| formula | system | theory | remark | result |
|---|---|---|---|---|
| gaseous HfCp(NMe2)2 | name: (cyclopentadienyl)bis(dimethylamido)hafnium | G0W0@ωB97X-D3(BJ)//ωB97X-D3(BJ) | not checked against measurements | IE of occupied level 13, numbered from the top with degenerate levels merged 15.7 eV; IE of occupied level 14, numbered from the top with degenerate levels merged 17.5 eV; IE of occupied level 15, numbered from the top with degenerate levels merged 17.9 eV; IE of occupied level 16, numbered from the top with degenerate levels merged 19.6 eV; IE of occupied level 17, numbered from the top with degenerate levels merged 22.5 eV; IE of occupied level 18, numbered from the top with degenerate levels merged 22.6 eV |
| gaseous Rh(acac)(C2H4) | name: (acetylacetonato)(ethylene)rhodium | G0W0@ωB97X-D3(BJ)//ωB97X-D3(BJ) | not checked against measurements | IE of occupied level 13, numbered from the top with degenerate levels merged 13.9 eV; IE of occupied level 14, numbered from the top with degenerate levels merged 14.3 eV; IE of occupied level 15, numbered from the top with degenerate levels merged 14.4 eV; IE of occupied level 16, numbered from the top with degenerate levels merged 14.5 eV; IE of occupied level 17, numbered from the top with degenerate levels merged 15.1 eV; IE of occupied level 18, numbered from the top with degenerate levels merged 15.6 eV |
| gaseous SiCpMe3 | name: (cyclopentadienyl)trimethylsilane | G0W0@ωB97X-D3(BJ)//ωB97X-D3(BJ) | - | IE of occupied level 13, numbered from the top with degenerate levels merged 17.6 eV; IE of occupied level 14, numbered from the top with degenerate levels merged 18.0 eV |
| gaseous SiMe3(acac) | name: (acetylacetonato)trimethylsilane | G0W0@ωB97X-D3(BJ)//ωB97X-D3(BJ) | - | IE of occupied level 13, numbered from the top with degenerate levels merged 14.7 eV; IE of occupied level 14, numbered from the top with degenerate levels merged 14.7 eV; IE of occupied level 15, numbered from the top with degenerate levels merged 14.7 eV; IE of occupied level 16, numbered from the top with degenerate levels merged 15.0 eV; IE of occupied level 17, numbered from the top with degenerate levels merged 15.3 eV; IE of occupied level 18, numbered from the top with degenerate levels merged 15.3 eV |
| gaseous Cr(CO)4(NH3) | name: amminetetracarbonylchromium | G0W0@ωB97X-D3(BJ)//ωB97X-D3(BJ) | not checked against measurements | IE of occupied level 13, numbered from the top with degenerate levels merged 18.4 eV; IE of occupied level 14, numbered from the top with degenerate levels merged 18.4 eV; IE of occupied level 15, numbered from the top with degenerate levels merged 18.7 eV; IE of occupied level 16, numbered from the top with degenerate levels merged 29.6 eV; IE of occupied level 17, numbered from the top with degenerate levels merged 33.3 eV; IE of occupied level 18, numbered from the top with degenerate levels merged 34.0 eV |
| gaseous TiPh(OMe)3 | name: trimethoxo(phenyl)titanium | G0W0@ωB97X-D3(BJ)//ωB97X-D3(BJ) | not checked against measurements | IE of occupied level 13, numbered from the top with degenerate levels merged 15.4 eV; IE of occupied level 14, numbered from the top with degenerate levels merged 15.4 eV; IE of occupied level 15, numbered from the top with degenerate levels merged 15.6 eV; IE of occupied level 16, numbered from the top with degenerate levels merged 16.7 eV; IE of occupied level 17, numbered from the top with degenerate levels merged 18.7 eV; IE of occupied level 18, numbered from the top with degenerate levels merged 19.1 eV |
| gaseous CuClBr | name: bromochlorocopper | G0W0@ωB97X-D3(BJ)//ωB97X-D3(BJ) | not checked against measurements | IE of occupied level 13, numbered from the top with degenerate levels merged 13.9 eV; IE of occupied level 14, numbered from the top with degenerate levels merged 14.0 eV; IE of occupied level 15, numbered from the top with degenerate levels merged 14.4 eV; IE of occupied level 16, numbered from the top with degenerate levels merged 14.9 eV; IE of occupied level 17, numbered from the top with degenerate levels merged 15.0 eV; IE of occupied level 18, numbered from the top with degenerate levels merged 15.2 eV |
| gaseous IrCp(CO)(SMe2) | name: carbonyl(cyclopentadienyl)(dimethyl sulfide)iridium | G0W0@ωB97X-D3(BJ)//ωB97X-D3(BJ) | not checked against measurements | IE of occupied level 13, numbered from the top with degenerate levels merged 14.1 eV; IE of occupied level 14, numbered from the top with degenerate levels merged 14.3 eV; IE of occupied level 15, numbered from the top with degenerate levels merged 14.5 eV; IE of occupied level 16, numbered from the top with degenerate levels merged 15.0 eV; IE of occupied level 17, numbered from the top with degenerate levels merged 15.1 eV; IE of occupied level 18, numbered from the top with degenerate levels merged 15.6 eV |
| gaseous Cu(acac)(PMe3) | name: (acetylacetonato)(trimethylphosphine)copper | G0W0@ωB97X-D3(BJ)//ωB97X-D3(BJ) | not checked against measurements | IE of occupied level 13, numbered from the top with degenerate levels merged 13.1 eV; IE of occupied level 14, numbered from the top with degenerate levels merged 13.7 eV; IE of occupied level 15, numbered from the top with degenerate levels merged 13.8 eV; IE of occupied level 16, numbered from the top with degenerate levels merged 14.2 eV; IE of occupied level 17, numbered from the top with degenerate levels merged 14.5 eV; IE of occupied level 18, numbered from the top with degenerate levels merged 14.6 eV |
| gaseous Ru(MeCp)(NH2) | name: amido(methylcyclopentadienyl)ruthenium | G0W0@ωB97X-D3(BJ)//ωB97X-D3(BJ) | not checked against measurements | IE of occupied level 13, numbered from the top with degenerate levels merged 14.6 eV; IE of occupied level 14, numbered from the top with degenerate levels merged 15.4 eV; IE of occupied level 15, numbered from the top with degenerate levels merged 16.9 eV; IE of occupied level 16, numbered from the top with degenerate levels merged 17.9 eV; IE of occupied level 17, numbered from the top with degenerate levels merged 21.5 eV; IE of occupied level 18, numbered from the top with degenerate levels merged 22.6 eV |
| gaseous MnOCl | name: chlorooxomanganese | G0W0@ωB97X-D3(BJ)//ωB97X-D3(BJ) | not checked against measurements; spin-contaminated | IE of occupied level 13, numbered from the top with degenerate levels merged 14.9 eV; IE of occupied level 14, numbered from the top with degenerate levels merged 24.3 eV; IE of occupied level 15, numbered from the top with degenerate levels merged 27.9 eV; IE of occupied level 16, numbered from the top with degenerate levels merged 29.7 eV |
| gaseous MoF2Cl2 | name: dichlorodifluoromolybdenum | G0W0@ωB97X-D3(BJ)//ωB97X-D3(BJ) | not checked against measurements | IE of occupied level 13, numbered from the top with degenerate levels merged 15.8 eV; IE of occupied level 14, numbered from the top with degenerate levels merged 16.2 eV; IE of occupied level 15, numbered from the top with degenerate levels merged 16.6 eV; IE of occupied level 16, numbered from the top with degenerate levels merged 16.9 eV; IE of occupied level 17, numbered from the top with degenerate levels merged 25.3 eV; IE of occupied level 18, numbered from the top with degenerate levels merged 36.4 eV |